Crystal	Symmetry	Case	Functional	Remark	Result
OH-terminated α-cristobalite SiO2(101) bearing 4.9 single Si–OH groups per square nanometer	-	C atom (in C7H12HfN; bonded to H, 2 C and Hf; one of 5 alike) of the adsorbed product of the step O-Hf(C5H5)(NMe2)2* + H2 → O-HfH(C5H5)(NMe2)* + HNMe2 (earlier: HfCp(NMe2)3 binds at O-H and loses NMe2 as HNMe2), coverage 0.61 × 10¹⁴ cm⁻²	r²SCAN ΔSCF on r²SCAN+rVV10 geometries	its lab check passed, but had no case like this; the product may have lower forms	C 1s binding energy (referenced to the vacuum level of the adsorbate-free surface, calibrated to one measured line) 290.30 eV
gas-phase dissociative electron attachment e⁻ + SiF(NMe2)3 → Si(NMe2)3⁻ + F	-	-	r²SCAN-D4//ωB97X-D3(BJ)	not checked against measurements	thermochemical threshold at 0 K 5.95 eV
polar orthorhombic (Pca21) HfO2 with Dy on 6.25% of the cation sites and compensating vacancies on 1.56% of the O sites	-	stress-free, one quasi-random Hf30Dy2O63 cell	r²SCAN+rVV10	-	volume per cation 33.50 Å³; avg. polar displacement of anions vs. ideal fluorite lattice sites 0.273 angstrom
an intermediate of the gas-phase insertion RhCl3 + SiH2 → Rh(SiH2Cl)Cl2	-	singlet, with both the old and the new bonds	PBE0-D3(BJ)//ωB97X-D3(BJ)	not checked against measurements; a ground state's spin is unsure	ΔH(298 K) relative to separated reactants -413.8 kJ mol⁻¹
extra Mg atom in OSG (SiCOH) with a CH3:Si ratio of 1:3	-	charge state q = +1, electron chemical potential at midgap, average over the cells' most stable sites	PBEsol on r²SCAN geometries	not checked against measurements; the glass is a bond-switching model	E_sol vs. bulk Mg 0.94 eV; solution energy with a gas-phase Mg atom as reference -0.78 eV
Al(NMe2)3 adsorbed on bare RuAl(110)	-	associative (non-dissociative) adsorption at 1.00 nm⁻²	vdW-DF2	the same calculation in r2SCAN+rVV10 missed its lab check; counts from the monomer, though the vapour can be largely dimers	E_slab+ads − E_slab − E_ads,free -1.57 eV
gaseous PtOCl	-	name: chlorooxoplatinum	binary-encounter-Bethe (BEB) theory on Hartree-Fock orbitals with an ωB97M-V threshold	not checked against measurements; its ionization threshold is unsure; Hartree-Fock's electronic state may differ from DFT's; a ground state's spin is unsure; spin-contaminated	total electron impact ionisation cross-section at 100 eV 9.16 Å²; total electron impact ionisation cross-section at 200 eV 7.59 Å²; total electron impact ionisation cross-section at 500 eV 4.63 Å²; total electron impact ionisation cross-section at 1000 eV 2.85 Å²
Co at the Mo(001)/TiN(001) coincidence interface	-	substitutional at the most loosely packed Mo site, 0.79 nm² per solute, 8:9 supercell matching, rotation 45°, in-plane strain in TiN of -0.7% and -0.7%	r2SCAN	not checked against measurements; an idealized interface, with no sites tried inside the TiN	segregation energy relative to a substitutional site in bulk Mo (negative = favorable segregation) 0.27 eV
W_In-H complex near the amorphous Al2O3/bixbyite In2O3(001) interface	-	3.7 Å away from interface 1, within the bixbyite In2O3	HSE06	one site in one model; shallow levels aren't counted; the passivant doesn't stay bonded at the defect	stable charge state with the Fermi level at the valence band maximum of bixbyite In2O3 4 e; net charge of the most stable defect state when EF coincides with EC of bixbyite In2O3 3 e
ruthenium	P63/mmc, No. 194	constant hydrostatic P = 8 GPa, tension ∥ [0001], other σij relaxed, σ and ε referenced to the state under P alone	r2SCAN	past the first instability in r2SCAN	d(Ru–Ru) (most elongated Ru–Ru bond, tensile strain ε = 25%) 3.034 angstrom
amorphous indium gallium zinc oxide with an atomic ratio of In:Ga:Zn = 1:2:1	-	O atom (bonded to 1 In, 1 Ga and 1 Zn at 1.83 to 2.14 Å), sample 3, generated by quenching, no defect introduced	r²SCAN with semicore states	such values missed their lab check; a learned potential made the glass	nuclear quadrupole coupling constant C_Q of ¹⁷O 4.79 MHz
CrB-type nickel monoboride	-	-	TASK	not checked against measurements	AFS (sum of spin-up and spin-down) 28.8 Å⁻²; ⟨vF⟩ 6.07 ×10⁵ m/s; density of states at the Fermi level 0.251 states/(eV atom)
Nb3Ga2	P4/mbm, No. 127	DFT-r2SCAN optimised crystal structure	HSE06 + Boltzmann transport with a constant mean free path	the same calculation in r2SCAN missed its lab check; so anisotropic that a polycrystal's value can lie far from the mean	ordinary RH (B ∥ a, B → 0, 295 K) 6.29 ×10⁻¹⁰ m³/C; ordinary Hall coefficient R0 in the low-field limit (T = 295 K, H ∥ c, negative for electrons) -3.77 ×10⁻¹⁰ m³/C; ordinary Hall coefficient R0 in the weak-field limit at 295 K, averaged over directions (negative for electron-like carriers) 2.93 ×10⁻¹⁰ m³/C
monoclinic hafnia	P21/c, No. 14	interstitial F atom complexed with a F atom occupying an O lattice site, charge +1, spin 1/2, on the O site with 3 Hf at a mean 2.08 Å, about C1 symmetry, nucleus: Hf with 6 O at 2.04 to 2.22 Å and 2 F at 2.22 to 2.43 Å, 2.21 Å from the atom with the most spin	HSE06	a lower, rearranged state exists; the isotropic part lacks core polarization	hafnium-177 hyperfine interaction tensor eigenvalue closest to zero -6.86 MHz; intermediate-magnitude principal value of the ¹⁷⁷Hf hyperfine tensor -9.38 MHz; largest-magnitude principal value of the ¹⁷⁷Hf hyperfine tensor -10.0 MHz
P42/mnm phase of SnO2 in which zirconium substitutes for 2.08% of the tin atoms (5.7×10²⁰ dopants per cm³)	-	periodic neutral impurities, r2SCAN lattice of the undoped host, spin-orbit coupling neglected	TASK on r²SCAN geometries	not checked against measurements	conduction electron group velocity as a fraction of the undoped band's at the filling level for one electron per dopant atom, corrected for folding by the dopant superlattice 0.98; spectral weight of the unfolded conduction band at the level corresponding to one electron per dopant 97 %; Zr character of the conduction band at the Fermi level corresponding to one electron per dopant 0.2 %; CB weight on replaced host atom (undoped, at EF for n = N_dopant) 1.2 %
free pair of neutral scandium and palladium atoms	-	head-on impact, CM-frame energies, lowest electronic state obtained	scalar-relativistic MP2	not checked against measurements	turning-point distance for a collision energy of 3000 eV 0.4053 angstrom
reaction MoH(NH2)Cp2* + H* → Mo(NH2)Cp2* + H2* on Mo/N-terminated β-Mo2N(001)	-	-	RPBE//rev-vdW-DF2	this method puts whole depositions too far uphill	reaction energy for separately adsorbed reactants and products 0.34 eV
TMGa precursor adsorbed on a bare (10-10)-oriented AlN substrate	-	associative (non-dissociative) adsorption at 1.08 nm⁻²	r²SCAN+rVV10	not checked against measurements; partly dissociated, with a bond stretched by over 18%; at best metastable, as a reacted form is lower in r2SCAN+rVV10	E_slab+ads − E_slab − E_ads,free -2.10 eV
amorphous InGaZnO4 of low density (5.24 g/cm³)	-	Zn atom (with a share of the trapped electrons; neighbours O at 1.95 and 2.27 Å; H at 1.75 Å; nearest metal Ga at 2.32 Å; 1.75 Å from the defect) at an O vacancy holding one H (charge -1; as H on metal; the missing O was bonded to 1 In and 2 Zn; nearest metals Zn at 1.9 Å, In at 2.4 Å, Zn at 2.8 Å, Ga at 3.2 Å and Ga at 3.4 Å)	r²SCAN ΔSCF	not checked against measurements; a learned potential made the glass; metals trap two of the electrons, and in HSE06 such forms are almost never as stable as charge +1; without the cell's charged background, about 0.2 eV higher per unit of positive charge	core-electron binding energy shift ΔCEBE of Zn 2p from the Zn mean in the defect-free film 0.33 eV
gas-phase dissociative electron attachment e⁻ + InMe(SMe) → In(SMe)⁻ + CH3	-	-	PBE0-D3(BJ)//ωB97X-D3(BJ)	not checked against measurements	thermochemical threshold at 0 K 0.37 eV
bixbyite In2O3	Ia-3	Ag on In's site, on the 24d site with 6 O neighbours at a mean 2.19 Å	HSE06	-	emission FWHM at room temperature for electron capture in charge state +1 0.55 eV
As in place of one Si atom in the top plane of the Co/Si-terminated CoSi(100) surface	-	-	r²SCAN+rVV10 on rescaled rev-vdW-DF2 geometries	the same calculation in rev-vdW-DF2 missed its lab check on pure metals; the slab may have a lower magnetic state	segregation energy relative to the equivalent site 4.4 Å below the surface (negative if this site is favored) -1.63 eV
amorphous In-Ga mixed oxide with a molar In-to-Ga ratio of 1:2	-	O atom (bonded to 3 Ga; 2.92 Å from the defect) (the lower in coupling of 2 such) at an O vacancy holding two H (charge +2; as one H on metal and a hydroxyl; the missing O was bonded to 1 In and 2 Ga; nearest metals Ga at 1.8 Å, In at 2.1 Å, Ga at 2.2 Å, In at 3.3 Å and Ga at 3.6 Å)	HSE06 on r²SCAN geometries	such values missed their lab check; a learned potential made the glass; the structure isn't a minimum in HSE06	nuclear quadrupole coupling constant C_Q of ¹⁷O 6.38 MHz
the gas-phase reaction Cu(acac)2 → Cu(acac) + acac	-	acac: acetylacetonate	a collision-limit estimate on PBE0-D3(BJ) with Lindemann falloff	not checked against measurements	upper-limit log10 k (k in s⁻¹) at 300 °C with 100 Pa of N2 as bath gas -7.2